Simulation summary

Bi2Te3-type indium(III) telluride, at p = 1 GPa | HSE06+D3(BJ) | density of states within about 0.2 eV of the Fermi energy: 0.167 states/eV per atom
Sn2Cd3Se3Te2 (space group R-3m), on the lattice of Sn2Ge3Se3Te2 | PBEsol | density of states within about 0.2 eV of the Fermi energy: 0.229 states/eV per atom
Ti₄Ni₂Si₃Ge (space group Amm2) | HSE06 | density of states within about 0.2 eV of the Fermi energy: 0.364 states/eV per atom
Mo2Al3 (space group I4/mmm), at 4.5 GPa | LDA | density of states within about 0.2 eV of the Fermi energy: 0.531 states/eV per atom
TiZnIn (space group P6₃/mmc) | PBEsol | density of states within about 0.2 eV of the Fermi energy: 0.538 states/eV per atom | Hill shear modulus: 62.62 GPa | Hill Young's modulus EH: 157.2 GPa | single-crystal elastic constant C11: 191.4 GPa | single-crystal elastic constant C12: 91.48 GPa | single-crystal elastic constant C13: 53.68 GPa
Sr₂IrCu (space group R3m) | PBEsol | density of states within about 0.2 eV of the Fermi energy: 0.572 states/eV per atom | average band velocity magnitude at EF: 2.413 10⁵ m/s
Sc₆Sn₂O (space group P3̄m1) | r²SCAN+rVV10 | density of states within about 0.2 eV of the Fermi energy: 1.167 states/eV per atom
Sc₂PdAuGa₄ (space group Amm2) | TM | density of states within about 0.2 eV of the Fermi energy: 0.259 states/eV per atom